rhombohedral HgGa₂S₂ (R3̄m, #166); r2SCAN+rVV10; energy of formation: -0.58 eV per atom